Simulation summary

HSE06 hybrid DFT gives CdInSbS(11-20) surface (R3m, rhombohedral) (11.0 Å film) a calculated minimum direct band gap of 1.485 eV.